Computed values

HSE06+D3 run on SbSeBr (antimony selenobromide) in P63mc, no. 186, cell parameters taken from SbSeCl finished: second-order elastic constant C33 = 36.29 GPa, second-order elastic constant C44 = 10.83 GPa, isotropic Poisson ratio (VRH) = 0.283
PBEsol run on Rb4Mg2SnSi in Amm2, no. 38, cell parameters taken from Cs4Mg2SnSi finished: calculated band gap E_g = 0.00 eV
PBEsol+DMFT run on FeCo2Rh in I-4m2, no. 119, cell parameters taken from FeIr2Rh finished: max. long-lived d moment (PM state) = 2.545 μ_B, largest instantaneous d-shell moment m_inst = 2.799 μ_B
HSE06 run on CoGa2SSe3 in P1, no. 1 (remark: not the ground state) finished: reciprocal of the direction-averaged inverse hole effective mass = 0.401 mₑ, max. atomic spin moment m_s = 2.570 μ_B
r²SCAN+D3(BJ) run on O in P41212, at 2 GPa finished: max. atomic spin moment m_s = 0.835 μ_B
HISS run on HgMn3Se3Te in P3m1, no. 156, ferromagnetic (11-20) planes stacked antiferromagnetically finished: calculated band gap E_g = 1.55 eV
HSE12s run on Hf6InGaN in F-43m finished: DOS near E_F (about ±0.2 eV) = 0.661 states/eV per atom
PBEsol run on Cu12Sn3Sb in Fmm2, no. 42 finished: V/N = 13.9 Å^3/atom
PET-OMat-S (machine-learned potential) run on SrLa2Ag3Au3 in P-62m, no. 189 finished: enthalpy of formation = -0.57 eV/atom
PBEsol run on Ru6CoNi3 in P4mm, no. 99, (001) in-plane biaxial strain of -3.6% finished: V/N = 11.8 Å^3/atom
vdW-DF2 run on ordered WSe1.25Te0.75 in P3m1, no. 156 (remark: doubtful: it includes the strain energy of another functional's geometry) finished: enthalpy of formation = 0.00 eV/atom
v2-sregTM run on LaNi4Co in Cmmm, no. 65 finished: calculated band gap E_g = 0.00 eV